Computed values

L12 Pt$_3$Ag, Ga substituting for Pt (GaPt), 16.7% Ga; OFR2; density of states within about 0.4 eV of the Fermi level: 0.563 states/eV per atom